HSE06 (relaxed in HSE06) + transition-state theory with r2SCAN prefactors predicts that interstitial H in amorphous In-Ga-Zn oxide (In:Ga:Zn = 2:1:1) (171-atom sample no. 6) (remark: a learned potential made the glass; the activation energy is too high, to judge by measurements) has a log10 of the defect diffusion coefficient in cm²/s for charge state +1 at 100 °C of -17.7, a log10 of the defect diffusion coefficient in cm²/s for charge state +1 at 200 °C of -14.3, a log10 of the defect diffusion coefficient in cm²/s for charge state +1 at 300 °C of -12.2 and a log10 of the defect diffusion coefficient in cm²/s for charge state +1 at 400 °C of -10.7.
DD-PBE0 + transition-state theory with r2SCAN prefactors gives O-vacancy defect in a-In-Ga-Zn-O of metal composition In:Ga:Zn = 1:3:2 (atomic) (S5 (168-atom structural model)) (remark: a learned potential made the glass; not checked against measurements) a base-10 logarithm of the defect diffusivity in cm²/s at 100 °C, Fermi energy at the conduction band edge, with trapping at charge 0 of -39.0, a base-10 logarithm of the defect diffusivity in cm²/s at 200 °C, Fermi energy at the conduction band edge, with trapping at charge 0 of -30.8, a base-10 logarithm of the defect diffusivity in cm²/s at 300 °C, Fermi energy at the conduction band edge, with trapping at charge 0 of -25.5 and a base-10 logarithm of the defect diffusivity in cm²/s at 400 °C, Fermi energy at the conduction band edge, with trapping at charge 0 of -21.7.
HSE06 (relaxed in HSE06) + transition-state theory with r2SCAN prefactors predicts that oxygen vacancy in low-density amorphous InGaZnO₄ (5.24 g/cm³) (S7 (168-atom structural model)) (remark: a learned potential made the glass; not checked against measurements; corrected for the glass's own relaxation; a lower path may be missing) has a base-10 logarithm of the defect diffusivity in cm²/s at 100 °C, Fermi energy at the conduction band edge, with trapping at charge 0 of -25.0, a base-10 logarithm of the defect diffusivity in cm²/s at 200 °C, Fermi energy at the conduction band edge, with trapping at charge 0 of -19.7, a base-10 logarithm of the defect diffusivity in cm²/s at 300 °C, Fermi energy at the conduction band edge, with trapping at charge 0 of -16.3 and a base-10 logarithm of the defect diffusivity in cm²/s at 400 °C, Fermi energy at the conduction band edge, with trapping at charge 0 of -13.9.
r2SCAN + transition-state theory gives O-vacancy defect in a-In-Ga-Zn-O of metal composition In:Ga:Zn = 5:1:3 (atomic) (S4 (168-atom structural model)) (remark: a learned potential made the glass; not checked against measurements; corrected for the glass's own relaxation) a log10 of the defect diffusion coefficient in cm²/s for charge state +2 at 100 °C of -24.4, a log10 of the defect diffusion coefficient in cm²/s for charge state +2 at 200 °C of -19.5, a log10 of the defect diffusion coefficient in cm²/s for charge state +2 at 300 °C of -16.3 and a log10 of the defect diffusion coefficient in cm²/s for charge state +2 at 400 °C of -14.1.
HSE06 + transition-state theory with r2SCAN prefactors gives H_i in a-In-Ga-O (In:Ga = 3:1) (sample-averaged value) (remark: a learned potential made the glass; the activation energy is too high, to judge by measurements) a log10 of the defect diffusion coefficient in cm²/s for charge state +1 at 100 °C of -18.1, a log10 of the defect diffusion coefficient in cm²/s for charge state +1 at 200 °C of -14.6, a log10 of the defect diffusion coefficient in cm²/s for charge state +1 at 300 °C of -12.3 and a log10 of the defect diffusion coefficient in cm²/s for charge state +1 at 400 °C of -10.8.
HISS + transition-state theory with r2SCAN prefactors gives H_i in a-In-Zn-O (In:Zn = 1:5) (S3 (150-atom structural model)) (remark: a learned potential made the glass; the activation energy is too high, to judge by measurements) a log10 of the defect diffusion coefficient in cm²/s for charge state +1 at 100 °C of -17.4, a log10 of the defect diffusion coefficient in cm²/s for charge state +1 at 200 °C of -13.9, a log10 of the defect diffusion coefficient in cm²/s for charge state +1 at 300 °C of -11.7 and a log10 of the defect diffusion coefficient in cm²/s for charge state +1 at 400 °C of -10.2.
HISS + transition-state theory with r2SCAN prefactors gives H_i in a-Ga-Zn-O (Ga:Zn = 2:1) (S2 (168-atom structural model)) (remark: a learned potential made the glass; the activation energy is too high, to judge by measurements) a log10 of the defect diffusion coefficient in cm²/s for charge state +1 at 100 °C of -16.7, a log10 of the defect diffusion coefficient in cm²/s for charge state +1 at 200 °C of -13.6, a log10 of the defect diffusion coefficient in cm²/s for charge state +1 at 300 °C of -11.6 and a log10 of the defect diffusion coefficient in cm²/s for charge state +1 at 400 °C of -10.2.
HSE06 + transition-state theory with r2SCAN prefactors predicts that an O vacancy in amorphous In-Ga oxide (In:Ga = 1:2) (180-atom sample no. 6) (remark: a learned potential made the glass; not checked against measurements; corrected for the glass's own relaxation) has a log10 of the defect diffusion coefficient in cm²/s for charge state +2 at 100 °C of -22.2, a log10 of the defect diffusion coefficient in cm²/s for charge state +2 at 200 °C of -17.6, a log10 of the defect diffusion coefficient in cm²/s for charge state +2 at 300 °C of -14.7 and a log10 of the defect diffusion coefficient in cm²/s for charge state +2 at 400 °C of -12.6.
DD-PBE0 + transition-state theory with r2SCAN prefactors gives O-vacancy defect in a-In-Ga-Zn-O of metal composition In:Ga:Zn = 2:3:1 (atomic) (S3 (174-atom structural model)) (remark: a learned potential made the glass; not checked against measurements) a base-10 logarithm of the defect diffusivity in cm²/s at 100 °C, Fermi energy at the conduction band edge, with trapping at charge 0 of -30.1, a base-10 logarithm of the defect diffusivity in cm²/s at 200 °C, Fermi energy at the conduction band edge, with trapping at charge 0 of -23.8, a base-10 logarithm of the defect diffusivity in cm²/s at 300 °C, Fermi energy at the conduction band edge, with trapping at charge 0 of -19.8 and a base-10 logarithm of the defect diffusivity in cm²/s at 400 °C, Fermi energy at the conduction band edge, with trapping at charge 0 of -16.9.
HSE06 (relaxed in HSE06) + transition-state theory with r2SCAN prefactors predicts that interstitial H in amorphous In-Zn oxide (In:Zn = 1:3) (153-atom sample no. 4) (remark: a learned potential made the glass; the activation energy is too high, to judge by measurements; the highest saddle's energy is only estimated) has a log10 of the defect diffusion coefficient in cm²/s for charge state +1 at 100 °C of -14.7, a log10 of the defect diffusion coefficient in cm²/s for charge state +1 at 200 °C of -11.8, a log10 of the defect diffusion coefficient in cm²/s for charge state +1 at 300 °C of -10.0 and a log10 of the defect diffusion coefficient in cm²/s for charge state +1 at 400 °C of -8.7.
HISS + transition-state theory with r2SCAN prefactors gives an O vacancy in amorphous In-Ga-Zn oxide (In:Ga:Zn = 2:1:2) (161-atom sample no. 4) (remark: a learned potential made the glass; not checked against measurements; corrected for the glass's own relaxation) a log10 of the defect diffusion coefficient in cm²/s for charge state +2 at 100 °C of -23.5, a log10 of the defect diffusion coefficient in cm²/s for charge state +2 at 200 °C of -19.0, a log10 of the defect diffusion coefficient in cm²/s for charge state +2 at 300 °C of -15.9 and a log10 of the defect diffusion coefficient in cm²/s for charge state +2 at 400 °C of -13.8.
HISS + transition-state theory with r2SCAN prefactors predicts that oxygen vacancy in amorphous mixed In–Zn oxide, metal ratio In:Zn = 1:2 (S2 (156-atom structural model)) (remark: a learned potential made the glass; not checked against measurements; corrected for the glass's own relaxation) has a log10 of the defect diffusion coefficient in cm²/s for charge state +2 at 100 °C of -16.5, a log10 of the defect diffusion coefficient in cm²/s for charge state +2 at 200 °C of -13.1, a log10 of the defect diffusion coefficient in cm²/s for charge state +2 at 300 °C of -11.0 and a log10 of the defect diffusion coefficient in cm²/s for charge state +2 at 400 °C of -9.4.
r2SCAN + transition-state theory predicts that oxygen vacancy in amorphous mixed In–Ga oxide, metal ratio In:Ga = 1:1 (S3 (180-atom structural model)) (remark: a learned potential made the glass; not checked against measurements; corrected for the glass's own relaxation) has a base-10 logarithm of the defect diffusivity in cm²/s at 100 °C, Fermi energy at the conduction band edge, with trapping at charge 0 of -24.3, a base-10 logarithm of the defect diffusivity in cm²/s at 200 °C, Fermi energy at the conduction band edge, with trapping at charge 0 of -19.3 and a base-10 logarithm of the defect diffusivity in cm²/s at 300 °C, Fermi energy at the conduction band edge, with trapping at charge 0 of -16.1.
HSE06 (relaxed in HSE06) + transition-state theory with r2SCAN prefactors gives O-vacancy defect in a-In-Ga-Zn-O of metal composition In:Ga:Zn = 1:2:1 (atomic) (S7 (171-atom structural model)) (remark: a learned potential made the glass; not checked against measurements) a base-10 logarithm of the defect diffusivity in cm²/s at 100 °C, Fermi energy at the conduction band edge, with trapping at charge 0 of -25.8, a base-10 logarithm of the defect diffusivity in cm²/s at 200 °C, Fermi energy at the conduction band edge, with trapping at charge 0 of -20.7, a base-10 logarithm of the defect diffusivity in cm²/s at 300 °C, Fermi energy at the conduction band edge, with trapping at charge 0 of -17.4 and a base-10 logarithm of the defect diffusivity in cm²/s at 400 °C, Fermi energy at the conduction band edge, with trapping at charge 0 of -15.1.
HSE06 + transition-state theory with r2SCAN prefactors predicts that oxygen vacancy in amorphous mixed In–Ga oxide, metal ratio In:Ga = 2:1 (sample-averaged value) (remark: a learned potential made the glass; not checked against measurements) has a base-10 logarithm of the defect diffusivity in cm²/s at 100 °C, Fermi energy at the conduction band edge, with trapping at charge 0 of -18.8, a base-10 logarithm of the defect diffusivity in cm²/s at 200 °C, Fermi energy at the conduction band edge, with trapping at charge 0 of -15.0, a base-10 logarithm of the defect diffusivity in cm²/s at 300 °C, Fermi energy at the conduction band edge, with trapping at charge 0 of -12.6 and a base-10 logarithm of the defect diffusivity in cm²/s at 400 °C, Fermi energy at the conduction band edge, with trapping at charge 0 of -10.9.
HSE06 + transition-state theory with r2SCAN prefactors predicts that oxygen vacancy in amorphous mixed In–Zn oxide, metal ratio In:Zn = 5:1 (S6 (174-atom structural model)) (remark: a learned potential made the glass; not checked against measurements) has a log10 of the defect diffusion coefficient in cm²/s for charge state +2 at 100 °C of -18.3, a log10 of the defect diffusion coefficient in cm²/s for charge state +2 at 200 °C of -14.7, a log10 of the defect diffusion coefficient in cm²/s for charge state +2 at 300 °C of -12.3 and a log10 of the defect diffusion coefficient in cm²/s for charge state +2 at 400 °C of -10.6.
HISS + transition-state theory with r2SCAN prefactors gives interstitial H in amorphous In-Zn oxide (In:Zn = 1:1) (162-atom sample no. 3) (remark: a learned potential made the glass; the activation energy is too high, to judge by measurements) a log10 of the defect diffusion coefficient in cm²/s for charge state +1 at 100 °C of -17.5, a log10 of the defect diffusion coefficient in cm²/s for charge state +1 at 200 °C of -13.9, a log10 of the defect diffusion coefficient in cm²/s for charge state +1 at 300 °C of -11.6 and a log10 of the defect diffusion coefficient in cm²/s for charge state +1 at 400 °C of -10.1.
DD-PBE0 + transition-state theory with r2SCAN prefactors gives oxygen vacancy in amorphous mixed Ga–Zn oxide, metal ratio Ga:Zn = 1:1 (S6 (162-atom structural model)) (remark: a learned potential made the glass; not checked against measurements) a base-10 logarithm of the defect diffusivity in cm²/s at 100 °C, Fermi energy at the conduction band edge, with trapping at charge 0 of -46.7, a base-10 logarithm of the defect diffusivity in cm²/s at 200 °C, Fermi energy at the conduction band edge, with trapping at charge 0 of -37.1, a base-10 logarithm of the defect diffusivity in cm²/s at 300 °C, Fermi energy at the conduction band edge, with trapping at charge 0 of -30.8 and a base-10 logarithm of the defect diffusivity in cm²/s at 400 °C, Fermi energy at the conduction band edge, with trapping at charge 0 of -26.4.
HSE06 + transition-state theory with r2SCAN prefactors gives O-vacancy defect in a-In-Ga-Zn-O of metal composition In:Ga:Zn = 1:1:2 (atomic) (S8 (162-atom structural model)) (remark: a learned potential made the glass; not checked against measurements; corrected for the glass's own relaxation) a log10 of the defect diffusion coefficient in cm²/s for charge state +2 at 100 °C of -15.8, a log10 of the defect diffusion coefficient in cm²/s for charge state +2 at 200 °C of -12.9, a log10 of the defect diffusion coefficient in cm²/s for charge state +2 at 300 °C of -11.1 and a log10 of the defect diffusion coefficient in cm²/s for charge state +2 at 400 °C of -9.8.
HSE06 + transition-state theory with r2SCAN prefactors gives interstitial H in amorphous In-Ga-Zn-O with an In:Ga:Zn atomic ratio of 3:1:1 (S5 (168-atom structural model)) (remark: a learned potential made the glass; the activation energy is too high, to judge by measurements) a log10 of the defect diffusion coefficient in cm²/s for charge state +1 at 100 °C of -18.2, a log10 of the defect diffusion coefficient in cm²/s for charge state +1 at 200 °C of -14.5, a log10 of the defect diffusion coefficient in cm²/s for charge state +1 at 300 °C of -12.1 and a log10 of the defect diffusion coefficient in cm²/s for charge state +1 at 400 °C of -10.4.
HSE06 (relaxed in HSE06) + transition-state theory with r2SCAN prefactors gives H_i in a-In-Ga-O (In:Ga = 1:5) (S4 (180-atom structural model)) (remark: a learned potential made the glass; the activation energy is too high, to judge by measurements) a log10 of the defect diffusion coefficient in cm²/s for charge state +1 at 100 °C of -18.8, a log10 of the defect diffusion coefficient in cm²/s for charge state +1 at 200 °C of -15.0, a log10 of the defect diffusion coefficient in cm²/s for charge state +1 at 300 °C of -12.6 and a log10 of the defect diffusion coefficient in cm²/s for charge state +1 at 400 °C of -10.9.
r2SCAN + transition-state theory predicts that O-vacancy defect in a-In-Ga-Zn-O of metal composition In:Ga:Zn = 3:2:1 (atomic) (S8 (174-atom structural model)) (remark: a learned potential made the glass; not checked against measurements) has a base-10 logarithm of the defect diffusivity in cm²/s at 100 °C, Fermi energy at the conduction band edge, with trapping at charge 0 of -19.0, a base-10 logarithm of the defect diffusivity in cm²/s at 200 °C, Fermi energy at the conduction band edge, with trapping at charge 0 of -15.3, a base-10 logarithm of the defect diffusivity in cm²/s at 300 °C, Fermi energy at the conduction band edge, with trapping at charge 0 of -12.9 and a base-10 logarithm of the defect diffusivity in cm²/s at 400 °C, Fermi energy at the conduction band edge, with trapping at charge 0 of -11.4.
HSE06 + transition-state theory with r2SCAN prefactors gives O-vacancy defect in a-In-Ga-Zn-O of metal composition In:Ga:Zn = 2:1:3 (atomic) (S5 (162-atom structural model)) (remark: a learned potential made the glass; not checked against measurements) a base-10 logarithm of the defect diffusivity in cm²/s at 100 °C, Fermi energy at the conduction band edge, with trapping at charge 0 of -20.9, a base-10 logarithm of the defect diffusivity in cm²/s at 200 °C, Fermi energy at the conduction band edge, with trapping at charge 0 of -17.0, a base-10 logarithm of the defect diffusivity in cm²/s at 300 °C, Fermi energy at the conduction band edge, with trapping at charge 0 of -14.5 and a base-10 logarithm of the defect diffusivity in cm²/s at 400 °C, Fermi energy at the conduction band edge, with trapping at charge 0 of -12.6.
HISS + transition-state theory with r2SCAN prefactors predicts that oxygen vacancy in amorphous Ga₂O₃ (S8 (180-atom structural model)) (remark: a learned potential made the glass; not checked against measurements; the highest saddle's energy is only estimated) has a log10 of the defect diffusion coefficient in cm²/s for charge state +2 at 100 °C of -23.1, a log10 of the defect diffusion coefficient in cm²/s for charge state +2 at 200 °C of -18.6, a log10 of the defect diffusion coefficient in cm²/s for charge state +2 at 300 °C of -15.6 and a log10 of the defect diffusion coefficient in cm²/s for charge state +2 at 400 °C of -13.5.